Computed values

We ran r2SCAN+rVV10 on an N atom (in C4H12NSi; bonded to 2 C and Si; accepting an H bond from O) of the adsorbed product of the step O-H* + SiMe2(NMe2)2 → O-SiMe2(NMe2)* + HNMe2 on amorphous SiO2 with 4.1 OH per nm² (coverage 0.69 per nm²) (remark: one small patch, and a learned potential made the glass; the surface is metastable, as it has a lower form; the product may have lower forms) and found that its bond length N-C is 1.47 Å, its bond length N-Si is 1.77 Å, its hydrogen-bond length from H to its acceptor (accepted from O) is 1.61 Å and its height above the adsorbate-free surface's top heavy atom is 0.4 Å.
We ran DFT-r2SCAN on bcc Mo(111) roughened by a half-monolayer strip of its own atoms between two straight steps (steps about 11.6 Å apart, 103 Å² surface cell) (remark: not checked against measurements) and found that its fraction of reflected electrons that keep their in-plane wavevector is 0.46 and its fraction of electrons reflected into another band is 0.44.
We ran DFT-r2SCAN on a pair made of a missing In atom and a missing O atom in indium gallium zinc oxide (InGaZnO4) (P2/m, no. 10) (Ga and Zn ordered in rows, charge -1, on the O site with 1 Zn at 1.98 Å and 3 In at 2.15 to 2.17 Å and the In site with 6 O at 2.15 to 2.21 Å) and found that its Bader charge of O (one atom 3.1 Å from the defect's centre) is -1.26 e, its Bader charge of In (mean over 2 atoms 3.4 Å from the defect's centre) is 1.95 e, its Bader charge of O (one atom 3.5 Å from the defect's centre) is -1.25 e, its Bader charge of O (one atom 3.6 Å from the defect's centre) is -1.30 e, its Bader charge of O (one atom 3.7 Å from the defect's centre) is -1.30 e and its Bader charge of In (mean over 2 atoms 4.1 Å from the defect's centre) is 1.94 e.
When CO2/W(110) is calculated with rev-vdW-DF2 (remark: this method missed its lab check), the adsorption energy (negative if bound) is -1.63 eV and the formation energy (against H2O(g), CH4(g) and H2(g)) is 0.36 eV.
We ran transition-state theory on rev-vdW-DF2//r2SCAN+rVV10 on the reaction O-H* + Hf(NMe2)4 → O-Hf(NMe2)3* + HNMe2 (Hf(NMe2)4 = tetrakis(dimethylamido)hafnium) at a full inhibitor layer of iodoethane (bound by EtI → C2H5* + I*; 1.7 per nm²) on amorphous HfO2 with 6.7 OH per nm² (1.19 nm² cell, gas at 10 Pa) (remark: not checked against measurements; one patch of a glass that a learned potential made; other bonds change too; with estimated vibrations) and found that its log10 of the reverse rate constant in s⁻¹ (250 °C) is 9.5, its Arrhenius activation energy of desorption of the gaseous product (250 °C) is 0.72 eV, its log10 of the rate constant of desorption of the gaseous product in s⁻¹ (250 °C) is 12.3 and its log10 of the reaction probability per collision (250 °C) is 0.0.
We ran PBEsol ΔSCF on r2SCAN+rVV10 geometries on a surface Si atom (bonded to 3 Si, and to O of the adsorbate; 0.5 Å below the adsorbate-free surface's top heavy atom) beside intact adsorbed Mo(CO)6 on bare Si(100), with buckled dimers (p(2×2)) (coverage 0.85 per nm²) (remark: its lab check passed, but had no case like this; at best metastable, as a reacted form is lower) and found that its core-level Si 2p3/2 binding energy (from the vacuum level of the adsorbate-free surface, calibrated to one measured line) is 104.91 eV and its core-level Si 2p3/2 binding-energy shift (relative to the substrate's own line) is 0.57 eV.
When the gas-phase reaction Mo(O)HCl2 → MoOCl + HCl is calculated with transition-state theory on ωB97M(2)//PBE0-D3(BJ) (remark: not checked against measurements; the saddle lies below the separated products; the products need a change of spin), the log10 of the high-pressure rate constant in s⁻¹ (200 °C) is -10.3, the log10 of the high-pressure rate constant in s⁻¹ (300 °C) is -6.0 and the log10 of the high-pressure rate constant in s⁻¹ (400 °C) is -3.1.
We ran r2SCAN+rVV10 on the reaction Ni(CO)4 → Ni(CO)3* + CO* (dissociative adsorption) on clean (0001) surface of Ru (1.01 nm² cell) (remark: not checked against measurements; other bonds change too) and found that its reaction energy (from the separated reactants to the product) is -4.24 eV.
When a surface Co atom (bonded to 7 Si, and to Si of the adsorbate; 0.4 Å below the adsorbate-free surface's top heavy atom) beside reacted SiH3(NiPr2) (split into C6H16NSi (on Co and Si) and H (on Co and Si)) on adsorbate-free (111) surface of CoSi2 with Si/Co/Si as its top three atomic layers (coverage 0.91 per nm²) is calculated with r2SCAN ΔSCF on r2SCAN+rVV10 geometries (remark: its lab check passed, but had no case like this; other products may be lower), the core-level Co 2p3/2 binding-energy shift (relative to the substrate's own line) is 0.14 eV, the initial-state part of the Co 2p3/2 shift (relative to the substrate's own line) is 0.22 eV and the final-state (screening) part of the Co 2p3/2 shift (relative to the substrate's own line) is -0.08 eV.
When yttrium platinum phosphide (YPtP) (P-6m2, no. 187) is calculated with RPBE + Boltzmann transport with electron-phonon scattering (remark: the same calculation in r2SCAN missed its lab check on Hall coefficients for a constant mean free path), the ordinary weak-field Hall coefficient at 295 K (negative if electron-like) (field along a) is -1.26 ×10⁻¹⁰ m³/C, the ordinary weak-field Hall coefficient at 295 K (negative if electron-like) (field along c) is 14.1 ×10⁻¹⁰ m³/C, the ordinary weak-field Hall coefficient at 295 K (negative if electron-like) (averaged over directions) is 3.85 ×10⁻¹⁰ m³/C and the phonon-limited Hall mobility at 295 K (from the means over directions) is 12 cm²/(V s).
When the gas-phase ion-pair formation e⁻ + SbH2(iPr) → SbH2⁻ + iPr⁺ + e⁻ is calculated with PBE0-D3(BJ)//ωB97X-D3(BJ) (remark: not checked against measurements), the thermochemical threshold energy at 0 K is 8.11 eV.
We ran HSE06 on r2SCAN geometries on an H atom (neighbours Ga at 1.56 Å (which has 4 O); nearest O at 2.45 and 2.48 Å) at an O vacancy holding one H (charge -1; as H on metal; the missing O was bonded to 3 Ga; nearest metals Ga at 1.5 Å, Ga at 1.6 Å, Ga at 2.1 Å, Ga at 2.7 Å and Ga at 3.4 Å) in amorphous In-Ga-Zn oxide (In:Ga:Zn = 1:4:1) (remark: such values missed their lab check, which had only other elements; a learned potential made the glass; metals trap two of the electrons, and in HSE06 such forms are almost never as stable as charge +1) and found that its quadrupole coupling C_Q of ²H is 0.074 MHz and its field-gradient asymmetry η is 0.12.